Calculated properties

Cu substituting for Si at the (211) twin boundary in C11b MoSi2, substituting for Si 2.5 Å from the boundary plane, one solute atom per 0.85 nm² by r2SCAN (remark: not checked against measurements) => segregation energy from a substitutional site in bulk MoSi2 (negative if bound) -0.42 eV
B substituting for Si at the coincidence interface of tetragonal MoSi2(110) with Ta-terminated WC-type TaN(0001), substitutional solute on the Si sublattice at 0.6 Å from the interfacial plane, 0.71 nm² per solute, 4:9 supercell matching, rotation 0.1°, in-plane strain in TaN of 2.8% and 2.5% by r2SCAN (remark: not checked against measurements; an idealized interface, with no sites tried inside the TaN) => segregation energy from a substitutional site in bulk MoSi2 (negative if bound) -0.53 eV
S substituting for Si at the coincidence interface of tetragonal MoSi2(110) with N-terminated TiN(111), one solute atom per 0.71 nm², matched at 4:9 surface cells, rotated by 0.1°, TiN strained by 0.9% and 0.6% by RPBE (remark: not checked against measurements; an idealized interface, with no sites tried inside the TiN) => segregation energy from a substitutional site in bulk MoSi2 (negative if bound) (most stable site) -1.65 eV
As substituting for Si at the coincidence interface of tetragonal MoSi2(110) with Si-terminated 3C-SiC(111), area per solute 0.71 nm², supercell with 4:9 surface cells, rotation angle 0.1°, in-plane strains in SiC of -2% and -2.3% by r2SCAN (remark: not checked against measurements; an idealized interface, with no sites tried inside the SiC) => segregation energy from a substitutional site in bulk MoSi2 (negative if bound) (most stable site) -0.82 eV
Cl substituting for Si at the metastable form of the coincidence interface of tetragonal MoSi2(110) with O-terminated α-quartz SiO2(0001), substituting for Si 0.2 Å from the interface plane, towards the SiO2, one solute atom per 1.59 nm², matched at 9:7 surface cells, rotated by 19°, SiO2 strained by 4.4% and 4% by r2SCAN (remark: not checked against measurements; an idealized interface, with no sites tried inside the SiO2; the partner has distorted; the clean interface may be only metastable; the host has moments that may be an artifact; the solute relaxes over 1 Å off that site) => segregation energy from a substitutional site in bulk MoSi2 (negative if bound) -4.47 eV
S substituting for Mo at the coincidence interface of tetragonal MoSi2(110) with Ti(0001), A = 0.71 nm² per solute, coincidence lattice of 4:9 surface meshes, azimuthal rotation 0.1°, Ti strained by 2.8% and 2.5% by PBEsol (remark: not checked against measurements; an idealized interface, with no sites tried inside the Ti) => segregation energy from a substitutional site in bulk MoSi2 (negative if bound) (most stable site) -4.18 eV